Simulation summary

- Mg<sub>7</sub>Ti (P-6m2, hexagonal), lithium-for-magnesium substitution (site 1 of 3), 1 in every 21 substituted: GGA-PBE lattice constant a 6.358 Å, lattice constant c 5.010 Å, mean distance from the doped site to its 12 nearest neighbours 3.126 Å, change in volume per atom -0.505 %
- Ge2As2Te5 (P-3m1), Al substituting for Ge, 1 in 8: rev-vdW-DF2 lattice constant a 4.141 Å, lattice constant c 16.62 Å, mean distance from the doped site to its 6 nearest neighbours 2.888 Å, change in volume per atom -0.684 %
- MgCuAs (P4/nmm, tetragonal), tellurium-for-arsenic substitution, 1 in every 8 substituted: GGA-PBEsol lattice constant a 3.995 Å, lattice constant c 6.334 Å, mean distance from the doped site to its 9 nearest neighbours 2.861 Å, change in volume per atom 3.571 %
- palladium monosilicide (PdSi) (P2<sub>1</sub>3, cubic), gallium-for-silicon substitution, 1 in every 16 substituted: r²SCAN lattice constant a 4.843 Å, mean distance from the doped site to its 13 nearest neighbours 2.800 Å, change in volume per atom -0.056 %
- IrPt<sub>4</sub> (I4/m, tetragonal), gallium-for-platinum substitution, 25% Ga doping: GGA-PBE lattice constant a 6.155 Å, lattice constant c 4.028 Å, mean distance from the doped site to its 12 nearest neighbours 2.784 Å, change in volume per atom -0.774 %
- CoNi<sub>2</sub>Cu (Pmm2, orthorhombic): GGA-PBEsol lattice constant a 2.451 Å, lattice constant b 3.526 Å, lattice constant c 4.912 Å, density 9.382 g/cm³, mean distance to the nearest neighbour 2.426 Å, shortest distance between two atoms 2.410 Å
- MnFe<sub>3</sub>Ni<sub>12</sub> (P4/mmm, tetragonal): GGA-PBEsol lattice constant a 3.496 Å, lattice constant c 13.97 Å
- CdZn3S4 (P3m1): GGA-PBE lattice constant a 3.924 Å, lattice constant c 12.95 Å
- ScVBr<sub>6</sub> (P-31m, trigonal), magnesium-for-scandium substitution, 1 in every 6 substituted: rVV10 lattice constant a 6.503 Å, lattice constant c 6.380 Å, mean distance from the doped site to its 6 nearest neighbours 2.674 Å, change in volume per atom -0.464 %
- strontium hafnium ruthenium oxide (Sr2HfRuO6) (I4/m): GGA-PBEsol lattice constant a 5.615 Å, lattice constant c 8.040 Å
- Ga<sub>3</sub>PO<sub>7</sub> (R3m, rhombohedral): GGA-PBE lattice constant a 8.015 Å, lattice constant c 6.825 Å, density 4.620 g/cm³, mean distance to the nearest neighbour 1.733 Å, mean distance from P to its 4 nearest neighbours 1.548 Å [lab value: a = 7.885, c = 6.727 Å (trigonal), density 4.807 g/cm³ (single crystal, 293 K, X-ray density, single-crystal XRD)]
- GeTe (Cm), C substituting for Ge, under -1.5% of biaxial strain in the (11-20) plane, 1 in 16: GGA-PBEsol lattice constant a 7.102 Å, lattice constant b 4.137 Å, lattice constant c 4.178 Å, mean distance from the doped site to its 6 nearest neighbours 2.861 Å, change in volume per atom -1.001 %